Simulation summary

aqueous [TiO(C2H6O7P2)(H2O)3], distorted octahedral, singlet, ligand bound by 2 phosphoryl O, protonated at alcohol O and phosphoryl O ×2; ligand, in any protonation state: 1-hydroxyethane-1,1-diphosphonate by ωB97M-V/SMD//B3LYP-D4 with no outer waters => lowest Wiberg bond order from Ti to the ligand's phosphoryl O 0.52, highest Wiberg bond order from Ti to the ligand's phosphoryl O 0.55, Ti–oxo Wiberg bond index 1.98, lowest Ti–OH2 Wiberg bond index 0.16, Ti–H₂O Wiberg bond order (highest value) 0.35
SiH2N(C(CH3)(NCH3))(CH3) adsorbate on the Co(0001) slab by r2SCAN+rVV10//rev-vdW-DF2 (remark: the same calculation in rev-vdW-DF2 missed its lab check) => ΔE_form (ref. CH4(g), NH3(g), SiH4(g), H2(g)) 2.22 eV